Relaxed structures from a DFT study of these cases:
- a Si vacancy with added 3 H near the interface of SiO2 on Si(001) (model 2)
- a Si vacancy near the interface of SiO2 on Si(001) (model 2)

They can include metastable forms and reference structures, such as a clean host or a free molecule. Learned potentials proposed many of the starting structures, and made any amorphous part.

A periodic cell (H9O84Si166, net moment 1 μB), relaxed in r2SCAN:
259
Lattice="12.1738 0 0 0 12.1738 0 0.0833 -0.0539 29.9199" pbc="T T T"
H 12.107 8.193 0.052
Si 9.054 6.971 0.213
Si 7.016 10.764 0.541
Si 4.083 5.26 0.66
O 7.835 7.953 0.664
Si 0.922 0.423 0.806
O 8.586 5.594 0.925
O 3.83 6.81 1.05
H 3.514 1.246 1.111
Si 10.04 3.024 1.08
Si 11.149 7.774 1.091
O 2.029 11.438 1.138
Si 4.899 1.775 1.213
Si 12.176 4.114 1.218
Si 10.895 11.661 1.25
Si 7.297 8.861 1.94
O 2.965 9.117 1.88
Si 6.131 0.071 2.21
Si 8.714 4.606 2.226
Si 1.114 2.351 2.289
Si 4.717 3.774 2.363
Si 3.517 7.665 2.407
Si 9.901 1.167 2.473
Si 12.034 6.085 2.461
Si 10.975 9.675 2.462
Si 2.495 10.582 2.451
Si 6.717 4.292 3.528
Si 5.565 8.017 3.499
Si 7.912 0.682 3.632
Si 9.012 9.21 3.619
Si 4.334 11.516 3.61
Si 2.936 3.023 3.672
Si 1.774 6.696 3.7
Si 10.25 5.477 3.816
Si 0.615 10.245 3.824
Si 11.626 1.832 3.867
Si 6.106 6.145 4.891
Si 3.656 1.183 4.97
Si 7.287 2.499 4.985
Si 2.369 4.857 5.043
Si 9.615 7.369 5.039
Si 4.917 9.732 5.008
Si 8.471 11.015 5.017
Si 0.026 12.129 5.125
Si 10.95 3.676 5.152
Si 1.198 8.452 5.162
Si 5.464 1.85 6.345
Si 4.266 5.499 6.301
Si 1.871 0.588 6.412
Si 9.088 3.06 6.422
Si 7.831 6.727 6.4
Si 11.477 7.909 6.425
Si 3.079 9.118 6.394
Si 6.679 10.381 6.399
Si 10.313 11.566 6.403
Si 0.595 4.294 6.479
Si 6.069 0.032 7.736
Si 4.857 3.68 7.71
Si 3.65 7.294 7.732
Si 9.714 1.222 7.76
Si 1.228 2.425 7.766
Si 8.474 4.899 7.763
Si 12.12 6.113 7.811
Si 7.252 8.554 7.763
Si 10.916 9.75 7.774
Si 2.462 10.945 7.767
Si 7.893 0.612 9.106
Si 11.563 1.81 9.114
Si 3.044 3.062 9.114
Si 6.656 4.279 9.121
Si 10.296 5.491 9.149
Si 1.809 6.739 9.116
Si 5.427 7.944 9.117
Si 9.083 9.148 9.116
Si 0.604 10.349 9.104
Si 4.263 11.601 9.123
Si 12.179 -0.02 10.487
Si 3.64 1.234 10.501
Si 7.254 2.417 10.46
Si 10.924 3.635 10.463
Si 2.421 4.901 10.452
Si 6.052 6.132 10.465
Si 9.703 7.348 10.482
Si 1.205 8.557 10.508
Si 4.828 9.775 10.484
Si 8.505 10.975 10.483
Si 9.087 2.991 11.796
Si 0.589 4.28 11.787
Si 4.239 5.511 11.827
Si 7.866 6.772 11.819
Si 6.658 10.399 11.813
Si 1.825 0.577 11.871
Si 5.454 1.839 11.881
Si 11.524 7.967 11.854
Si 3.017 9.189 11.889
Si 10.357 11.531 11.85
Si 8.434 4.863 13.046
Si 1.216 2.457 13.127
Si 12.115 6.103 13.131
Si 9.709 1.167 13.18
Si 4.876 3.71 13.207
Si 3.667 7.343 13.185
Si 7.324 8.643 13.19
Si 6.002 12.149 13.241
Si 10.98 9.764 13.319
Si 2.405 10.959 13.358
Si 10.203 5.474 14.391
Si 1.743 6.841 14.405
Si 7.868 0.514 14.532
Si 11.563 1.867 14.454
Si 3.063 2.967 14.483
Si 5.522 7.986 14.51
Si 6.725 4.319 14.552
Si 9.111 9.225 14.658
Si 4.252 11.515 14.747
Si 0.584 10.385 14.8
H 2.632 4.044 15.404
H 1.227 5.273 15.727
Si 7.368 2.411 15.769
Si 10.782 3.646 15.758
H 3.757 5.611 15.821
Si 9.426 7.195 15.797
Si 6.433 6.286 15.856
Si 12.119 0.213 16.006
Si 3.652 1.271 15.977
Si 1.127 8.388 16.051
Si 4.853 9.61 16.1
Si 8.471 11.016 16.126
O 7.939 6.744 16.449
Si 0.169 4.97 16.78
Si 4.377 6.197 17.051
Si 11.465 7.137 17.059
Si 10.072 0.286 17.224
Si 5.577 2.006 17.152
Si 9.24 2.567 17.17
Si 1.742 1.03 17.337
Si 3.226 8.29 17.313
Si 6.725 10.046 17.529
O 5.507 3.468 17.878
O 0.887 4.346 18.1
O 5.967 0.963 18.336
H 2.093 12.121 18.289
O 8.963 3.308 18.627
Si 4.425 4.44 18.585
Si 1.636 3.029 18.677
O 11.309 7.423 18.672
O 10.585 9.952 18.752
O 3.167 3.482 18.916
O 3.041 8.554 18.931
Si 5.973 11.679 19.022
Si 7.299 8.513 19.349
Si 10.644 11.499 19.257
O 8.874 8.085 19.447
O 6.36 7.172 19.46
Si 10.432 8.513 19.47
O 4.488 11.39 19.618
O 12.14 11.819 19.823
O 5.013 4.964 19.997
O 0.998 2.789 20.135
Si 9.04 3.096 20.233
O 6.986 11.717 20.284
Si 3.021 8.316 20.537
O 9.617 11.701 20.503
O 10.589 2.843 20.605
Si 5.503 6.376 20.603
H 6.987 9.277 20.577
O 8.216 1.786 20.66
O 2.35 0.03 20.908
O 11.099 8.65 20.927
Si 8.243 0.216 21.026
O 8.415 4.352 21.05
O 4.189 7.264 20.979
O 1.544 7.847 21.006
Si 3.678 11.272 21.011
Si 0.762 12.089 21.216
Si 12.042 2.684 21.272
O 3.3 9.726 21.262
Si 0.093 7.861 21.73
O 11.754 6.328 21.794
O 0.116 1.222 21.924
O 6.456 5.966 21.855
O 0.616 10.858 22.224
O 4.616 11.723 22.24
Si 7.422 4.727 22.291
O 12.186 3.787 22.422
H 8.134 0.015 22.471
O 6.587 3.394 22.707
Si 12 5.277 22.985
O 0.121 8.563 23.202
Si 12.216 10.15 23.543
O 8.26 5.172 23.609
O 1.173 5.759 23.715
Si 4.619 0.015 23.781
O 4.977 1.583 23.778
O 10.71 10.705 23.777
Si 6.144 2.642 24.076
O 10.816 5.377 24.064
O 3.149 11.911 24.403
Si 9.45 4.786 24.644
O 9.623 3.174 24.741
O 5.718 11.414 24.66
O 7.387 1.858 24.776
O 0.971 10.486 24.834
O 8.213 10.647 24.784
O 5.6 6.371 24.932
O 3.257 5.174 25.004
O 6.33 8.889 24.958
Si 9.741 11.085 25.018
O 5.551 3.757 25.075
O 9.704 0.53 25.212
Si 1.676 5.385 25.189
Si 8.877 1.911 25.422
Si 6.737 10.397 25.366
Si 4.77 5.095 25.483
Si 2.385 10.972 25.469
O 0.984 3.969 25.612
Si 6.044 7.605 25.877
O 3.309 9.704 25.866
O 9.201 5.439 26.104
O 1.313 6.611 26.192
O 10.318 10.174 26.219
O 2.905 2.436 26.598
O 7.37 7.232 26.721
O 0.441 1.549 26.811
Si 1.369 2.903 26.778
O 4.853 7.912 26.926
O 2.138 11.747 26.862
O 8.77 2.221 27.003
O 6.684 10.537 26.997
O 4.754 5.17 27.099
H 3.619 2.674 27.2
Si 8.274 6.023 27.292
Si 3.727 9.003 27.275
O 12.018 8.495 27.482
Si 1.097 7.429 27.578
Si 11.129 9.867 27.57
Si 0.899 0.225 27.662
O 7.312 4.811 27.796
O 2.423 8.303 27.925
O 12.007 11.201 27.857
O 5.419 2.928 28.08
O 1.108 3.69 28.15
Si 5.769 4.517 28.157
O 5.493 0.301 28.257
O 4.409 10.064 28.306
Si 5.825 10.875 28.36
O 9.278 0.153 28.483
Si 8.869 1.721 28.521
O 9.147 6.614 28.526
O 0.91 6.283 28.725
O 9.999 9.785 28.757
Si 5.853 1.68 29.036
O 1.272 0.745 29.155
O 7.449 1.823 29.28
Si 1.291 4.791 29.296
O 9.865 2.654 29.389
O 5.47 5.144 29.607
Si 9.384 11.096 29.574
O 2.866 4.721 29.739

A periodic cell (H9O84Si166, net moment 1 μB), relaxed in r2SCAN:
259
Lattice="12.1738 0 0 0 12.1738 0 0.0833 -0.0539 29.9199" pbc="T T T"
H 12.115 8.194 0.054
Si 9.06 6.962 0.208
Si 7.022 10.761 0.54
Si 4.096 5.261 0.666
O 7.845 7.948 0.661
Si 0.929 0.422 0.812
O 8.593 5.589 0.929
H 3.522 1.243 1.116
Si 10.051 3.022 1.09
O 3.853 6.812 1.056
Si 11.156 7.77 1.09
O 2.038 11.436 1.14
Si 4.907 1.772 1.218
Si 0.013 4.111 1.22
Si 10.903 11.658 1.255
Si 7.309 8.857 1.939
O 2.979 9.116 1.883
Si 6.141 0.067 2.213
Si 8.725 4.604 2.232
Si 1.126 2.348 2.295
Si 4.729 3.771 2.367
Si 3.532 7.665 2.412
Si 9.914 1.163 2.481
Si 12.047 6.083 2.462
Si 10.986 9.67 2.463
Si 2.506 10.579 2.453
Si 6.729 4.286 3.533
Si 5.58 8.015 3.504
Si 7.923 0.675 3.636
Si 9.024 9.204 3.62
Si 4.345 11.512 3.614
Si 2.949 3.019 3.678
Si 1.788 6.693 3.703
Si 10.265 5.474 3.819
Si 0.628 10.239 3.827
Si 11.639 1.827 3.874
Si 6.121 6.141 4.894
Si 3.669 1.18 4.976
Si 7.299 2.492 4.99
Si 2.384 4.854 5.047
Si 9.63 7.365 5.043
Si 4.931 9.729 5.014
Si 8.484 11.009 5.021
Si 0.042 12.123 5.13
Si 10.963 3.672 5.157
Si 1.215 8.448 5.168
Si 4.282 5.496 6.306
Si 1.887 0.581 6.42
Si 5.478 1.845 6.352
Si 9.102 3.052 6.425
Si 7.847 6.719 6.402
Si 11.493 7.903 6.43
Si 3.096 9.114 6.404
Si 6.693 10.376 6.406
Si 10.328 11.558 6.406
Si 0.61 4.288 6.483
Si 6.084 0.028 7.744
Si 4.874 3.678 7.715
Si 3.67 7.289 7.743
Si 9.73 1.214 7.763
Si 1.244 2.42 7.771
Si 8.49 4.892 7.766
Si 12.136 6.106 7.817
Si 7.266 8.544 7.766
Si 10.931 9.743 7.779
Si 2.48 10.94 7.78
Si 7.911 0.605 9.111
Si 11.578 1.803 9.118
Si 3.062 3.06 9.116
Si 6.676 4.272 9.128
Si 1.827 6.732 9.122
Si 5.451 7.933 9.133
Si 9.097 9.135 9.117
Si 0.617 10.346 9.112
Si 4.284 11.595 9.139
Si 10.312 5.478 9.153
Si 3.661 1.238 10.508
Si 7.275 2.411 10.465
Si 10.94 3.623 10.472
Si 2.439 4.894 10.46
Si 6.079 6.118 10.484
Si 9.715 7.335 10.483
Si 1.224 8.551 10.511
Si 4.859 9.768 10.5
Si 8.517 10.96 10.48
Si 12.189 12.152 10.497
Si 9.104 2.98 11.809
Si 0.603 4.279 11.794
Si 4.255 5.507 11.837
Si 7.899 6.751 11.843
Si 11.532 7.96 11.844
Si 6.691 10.386 11.839
Si 10.358 11.52 11.849
Si 1.843 0.592 11.873
Si 5.474 1.84 11.89
Si 3.038 9.195 11.886
Si 1.228 2.465 13.145
Si 8.48 4.846 13.084
Si 12.126 6.106 13.127
Si 9.696 1.141 13.189
Si 4.891 3.709 13.225
Si 3.691 7.352 13.182
Si 7.365 8.622 13.217
Si 6.022 -0.025 13.25
Si 10.992 9.755 13.308
Si 2.429 10.976 13.344
Si 11.56 1.818 14.437
Si 10.265 5.445 14.43
Si 1.758 6.844 14.409
Si 3.081 2.963 14.479
Si 5.553 7.965 14.522
Si 7.861 0.517 14.58
Si 6.746 4.316 14.565
Si 9.163 9.194 14.69
Si 4.271 11.511 14.742
Si 0.598 10.405 14.762
H 2.108 5.653 15.201
Si 7.334 2.427 15.826
Si 10.787 3.57 15.752
H 3.919 5.448 15.83
Si 9.507 7.154 15.842
H 1.609 4.068 15.893
Si 6.488 6.273 15.882
Si 12.122 0.183 16.006
Si 3.638 1.261 15.97
Si 1.179 8.459 16.017
Si 4.882 9.595 16.094
Si 8.485 10.991 16.148
O 7.999 6.719 16.47
Si 0.474 4.267 16.881
Si 4.427 6.153 17.051
Si 11.588 7.243 17.105
Si 10.073 0.285 17.234
Si 5.529 1.973 17.188
Si 9.239 2.563 17.183
O 0.245 5.841 17.268
Si 3.257 8.266 17.276
Si 1.776 0.88 17.354
Si 6.747 9.971 17.535
O 5.311 3.336 18.051
H 2.131 11.895 18.212
O 6.022 0.866 18.269
Si 1.447 2.967 18.513
O 9.068 3.342 18.642
Si 4.277 4.437 18.625
O 11.312 7.646 18.655
O 2.865 3.688 18.887
O 3.044 8.517 18.896
O 10.272 10.042 18.902
Si 5.999 11.61 19.008
Si 10.566 11.581 19.326
Si 7.251 8.424 19.37
O 6.279 7.105 19.487
O 8.82 7.961 19.498
Si 10.323 8.56 19.527
O 4.503 11.381 19.602
O 12.108 11.759 19.838
O 0.601 2.914 19.89
O 4.84 4.95 20.054
Si 8.918 3.135 20.245
O 7.017 11.653 20.272
O 7.973 1.865 20.533
Si 2.968 8.331 20.506
Si 5.39 6.351 20.637
H 6.938 9.213 20.582
O 9.626 11.971 20.593
O 2.346 0.052 20.84
O 10.362 2.809 20.882
O 1.472 7.9 20.949
Si 8.155 0.335 21.02
O 8.271 4.419 20.995
O 4.108 7.28 21.008
O 11.018 8.691 20.972
Si 3.665 11.281 20.976
Si 11.926 2.726 21.238
O 3.25 9.746 21.217
Si 0.767 12.11 21.193
Si 12.222 7.906 21.724
O 0.172 1.289 21.844
O 11.722 6.371 21.796
O 6.326 5.952 21.905
O 4.585 11.725 22.221
O 0.068 3.84 22.342
Si 7.347 4.747 22.3
O 0.646 10.936 22.269
H 8.013 0.208 22.472
O 6.578 3.383 22.739
Si 11.993 5.298 22.961
O 0.129 8.609 23.193
O 8.235 5.202 23.582
Si 12.22 10.19 23.555
O 1.147 5.789 23.718
Si 4.601 0.005 23.768
O 4.956 1.573 23.775
O 10.709 10.733 23.78
O 10.797 5.343 24.029
Si 6.114 2.632 24.1
O 3.138 11.901 24.401
Si 9.418 4.79 24.617
O 5.709 11.397 24.631
O 9.564 3.176 24.718
O 7.342 1.846 24.825
O 8.207 10.644 24.77
O 0.957 10.496 24.866
O 3.238 5.205 25.002
O 5.602 6.359 24.952
O 6.323 8.881 24.955
Si 9.73 11.094 25.017
O 5.507 3.749 25.086
O 9.678 0.538 25.219
Si 1.656 5.405 25.188
Si 8.848 1.915 25.433
Si 6.729 10.393 25.352
Si 4.745 5.097 25.495
Si 2.381 10.977 25.483
O 0.968 3.984 25.608
Si 6.041 7.604 25.884
O 3.304 9.707 25.878
O 9.185 5.45 26.078
O 1.296 6.625 26.196
O 10.308 10.182 26.219
O 2.911 2.469 26.553
O 7.369 7.246 26.73
O 0.447 1.561 26.813
Si 1.373 2.917 26.767
O 4.848 7.912 26.93
O 2.148 11.763 26.873
O 8.782 2.237 27.013
O 6.674 10.542 26.983
O 4.725 5.166 27.111
H 3.618 2.65 27.182
Si 8.268 6.024 27.281
Si 3.724 9.004 27.285
O 12.015 8.505 27.488
Si 1.091 7.436 27.586
Si 11.126 9.878 27.567
Si 0.901 0.236 27.665
O 7.298 4.812 27.771
O 12.006 11.213 27.848
O 2.42 8.306 27.935
O 5.417 2.924 28.08
O 1.134 3.696 28.146
Si 5.76 4.515 28.154
O 5.499 0.301 28.26
O 4.413 10.064 28.312
Si 5.829 10.874 28.356
O 9.28 0.16 28.489
Si 8.875 1.729 28.528
O 9.147 6.596 28.521
O 0.91 6.285 28.729
O 10.001 9.794 28.757
Si 5.857 1.681 29.039
O 1.272 0.75 29.16
O 7.452 1.831 29.283
Si 1.3 4.795 29.298
O 9.872 2.657 29.398
O 5.479 5.138 29.609
Si 9.388 11.102 29.579
O 2.872 4.731 29.751

A periodic cell (H9O84Si166, net moment 1 μB), relaxed in r2SCAN:
259
Lattice="12.1738 0 0 0 12.1738 0 0.0833 -0.0539 29.9199" pbc="T T T"
H 12.11 8.193 0.046
Si 9.055 6.972 0.207
Si 7.018 10.764 0.538
Si 4.084 5.262 0.653
O 7.837 7.954 0.661
Si 0.925 0.424 0.801
O 8.588 5.595 0.919
O 3.832 6.811 1.045
H 3.518 1.248 1.101
Si 10.041 3.024 1.077
Si 11.151 7.775 1.084
O 2.033 11.44 1.134
Si 4.904 1.777 1.206
Si 12.176 4.116 1.216
Si 10.898 11.662 1.245
Si 7.3 8.862 1.937
O 2.969 9.119 1.875
Si 6.134 0.072 2.206
Si 8.716 4.608 2.221
Si 1.116 2.352 2.284
Si 4.72 3.776 2.356
Si 3.519 7.667 2.402
Si 2.498 10.583 2.447
Si 9.904 1.167 2.469
Si 12.036 6.088 2.457
Si 10.978 9.676 2.455
Si 6.719 4.295 3.523
Si 5.567 8.019 3.494
Si 7.914 0.684 3.627
Si 9.016 9.212 3.613
Si 4.337 11.518 3.605
Si 2.939 3.025 3.666
Si 1.776 6.699 3.696
Si 10.252 5.48 3.81
Si 0.618 10.247 3.818
Si 11.629 1.834 3.862
Si 6.109 6.148 4.886
Si 3.658 1.186 4.965
Si 7.289 2.502 4.98
Si 2.372 4.86 5.037
Si 9.617 7.372 5.034
Si 4.919 9.735 5.003
Si 8.474 11.018 5.01
Si 10.952 3.679 5.146
Si 0.029 12.131 5.119
Si 1.2 8.455 5.157
Si 5.467 1.854 6.339
Si 4.268 5.503 6.296
Si 1.873 0.591 6.407
Si 9.09 3.065 6.415
Si 7.833 6.732 6.395
Si 11.479 7.912 6.42
Si 3.08 9.123 6.388
Si 6.683 10.384 6.393
Si 10.317 11.569 6.396
Si 0.597 4.298 6.473
Si 6.072 0.035 7.729
Si 4.86 3.684 7.704
Si 3.651 7.3 7.726
Si 9.719 1.226 7.751
Si 1.231 2.429 7.759
Si 8.477 4.904 7.757
Si 12.122 6.117 7.806
Si 7.256 8.559 7.759
Si 10.916 9.753 7.768
Si 2.463 10.948 7.763
Si 7.898 0.617 9.095
Si 11.565 1.815 9.107
Si 3.047 3.066 9.107
Si 6.66 4.285 9.115
Si 10.297 5.498 9.143
Si 1.811 6.745 9.11
Si 5.428 7.954 9.111
Si 9.086 9.155 9.114
Si 0.602 10.353 9.099
Si 4.267 11.604 9.116
Si 7.261 2.422 10.448
Si 2.425 4.906 10.444
Si 12.176 -0.015 10.481
Si 3.646 1.237 10.493
Si 10.925 3.64 10.455
Si 6.053 6.142 10.455
Si 9.707 7.355 10.481
Si 1.207 8.562 10.503
Si 4.834 9.784 10.483
Si 8.508 10.985 10.479
Si 9.089 2.998 11.79
Si 0.593 4.281 11.775
Si 4.243 5.517 11.819
Si 7.862 6.786 11.81
Si 6.663 10.417 11.814
Si 1.829 0.573 11.857
Si 5.463 1.844 11.867
Si 11.531 7.971 11.855
Si 3.019 9.196 11.882
Si 10.356 11.542 11.852
Si 8.429 4.875 13.028
Si 1.222 2.453 13.105
Si 12.125 6.096 13.13
Si 6.004 -0.006 13.246
Si 9.706 1.179 13.186
Si 4.887 3.712 13.19
Si 3.673 7.35 13.177
Si 7.331 8.659 13.184
Si 10.984 9.773 13.317
Si 2.403 10.962 13.354
Si 11.576 1.869 14.442
Si 10.199 5.49 14.362
Si 1.743 6.87 14.391
Si 3.065 2.985 14.453
Si 6.727 4.333 14.544
Si 5.526 8.012 14.499
Si 7.86 0.544 14.552
Si 9.116 9.241 14.659
Si 4.239 11.542 14.743
Si 0.584 10.39 14.805
H 2.634 4.113 15.309
Si 10.816 3.68 15.707
Si 7.364 2.447 15.8
H 3.791 5.661 15.777
Si 6.453 6.311 15.834
Si 9.444 7.205 15.786
Si 12.122 0.223 16.01
Si 3.623 1.298 15.974
Si 1.126 8.385 16.06
Si 4.848 9.636 16.091
Si 8.469 11.032 16.132
H 1.467 5.091 16.261
O 7.957 6.754 16.436
Si 0.147 4.921 16.927
Si 4.406 6.242 17.012
Si 11.472 7.123 17.07
Si 10.077 0.302 17.228
Si 5.544 2.014 17.155
Si 9.282 2.607 17.154
Si 3.233 8.309 17.308
Si 1.726 1.048 17.365
Si 6.718 10.05 17.528
O 5.376 3.436 17.928
O 5.956 0.953 18.314
O 0.389 4.14 18.35
H 2.095 12.117 18.286
Si 4.336 4.507 18.541
O 9.046 3.356 18.615
O 11.285 7.426 18.674
Si 1.496 3.021 18.755
O 2.937 3.742 18.764
O 10.607 9.959 18.762
O 3.052 8.545 18.932
Si 5.964 11.68 19.023
Si 7.275 8.508 19.346
Si 10.649 11.508 19.263
O 6.356 7.15 19.451
O 8.859 8.116 19.457
Si 10.423 8.522 19.477
O 4.479 11.399 19.624
O 12.137 11.848 19.839
O 4.914 4.982 19.976
Si 9.106 3.099 20.215
O 1.114 2.689 20.287
O 6.979 11.732 20.284
Si 3.023 8.316 20.541
O 9.61 11.684 20.503
O 8.25 1.79 20.582
O 10.646 2.805 20.604
Si 5.484 6.361 20.591
H 6.934 9.267 20.569
O 2.345 0.026 20.941
O 11.092 8.63 20.936
Si 8.246 0.234 21.005
O 4.202 7.282 20.997
O 1.545 7.84 21
Si 3.676 11.271 21.021
O 8.474 4.337 21.058
Si 0.757 12.073 21.244
Si 12.068 2.637 21.342
O 3.293 9.726 21.263
Si 0.093 7.839 21.727
O 6.453 5.91 21.816
O 11.768 6.3 21.784
O 0.09 1.17 22.005
O 0.613 10.806 22.207
O 4.626 11.713 22.245
Si 7.443 4.699 22.273
H 8.134 0.078 22.455
O 12.17 3.759 22.477
O 6.622 3.354 22.684
Si 11.997 5.267 22.995
O 0.116 8.531 23.207
Si 12.215 10.121 23.539
O 8.251 5.166 23.603
O 1.171 5.755 23.718
Si 4.622 0.011 23.784
O 4.983 1.579 23.776
O 10.713 10.685 23.773
Si 6.159 2.631 24.062
O 10.806 5.394 24.064
O 3.15 11.905 24.4
Si 9.444 4.787 24.638
O 9.626 3.174 24.73
O 5.719 11.415 24.671
O 7.393 1.848 24.779
O 0.975 10.469 24.824
O 8.216 10.65 24.78
O 5.595 6.379 24.918
O 5.569 3.766 25.04
O 3.261 5.161 24.993
O 6.333 8.891 24.959
Si 9.747 11.081 25.011
O 9.717 0.527 25.2
Si 1.683 5.381 25.189
Si 8.889 1.907 25.415
Si 6.742 10.398 25.368
Si 4.778 5.093 25.463
Si 2.385 10.963 25.462
O 0.985 3.97 25.618
Si 6.042 7.604 25.873
O 3.311 9.698 25.864
O 9.196 5.434 26.1
O 1.331 6.611 26.19
O 10.318 10.172 26.218
O 2.905 2.429 26.601
O 7.365 7.224 26.717
O 0.441 1.546 26.807
Si 1.369 2.899 26.779
O 4.853 7.907 26.925
O 2.133 11.739 26.854
O 8.787 2.218 26.995
O 6.694 10.533 27
O 4.764 5.162 27.08
H 3.62 2.678 27.197
Si 8.272 6.019 27.289
Si 3.728 9 27.275
O 12.021 8.492 27.476
Si 1.101 7.428 27.575
Si 11.13 9.864 27.567
Si 0.899 0.221 27.657
O 7.317 4.804 27.797
O 2.425 8.304 27.929
O 12.007 11.198 27.856
O 5.419 2.925 28.072
Si 5.771 4.514 28.148
O 1.108 3.682 28.154
O 5.494 0.298 28.253
O 4.413 10.062 28.302
Si 5.829 10.873 28.358
O 9.281 0.15 28.479
Si 8.876 1.72 28.514
O 9.147 6.615 28.52
O 0.908 6.279 28.718
O 10.001 9.782 28.755
Si 5.857 1.679 29.028
O 1.276 0.743 29.149
O 7.453 1.823 29.267
Si 1.29 4.79 29.294
O 9.869 2.652 29.386
O 5.466 5.146 29.595
Si 9.387 11.095 29.57
O 2.864 4.723 29.735
